| Crystal | Symmetry | Case | Theory | Remark | Density of states at the Fermi level [states/eV per atom] |
|---|---|---|---|---|---|
| rhombohedral Pb$_{6}$PAs$_{3}$ | R$\bar{3}$m, No. 166 | (0001) plane strained biaxially by +0.5% | GGA-PBE | doubtful: the k-mesh, or the interpolation on it, may be too coarse | 0.162 |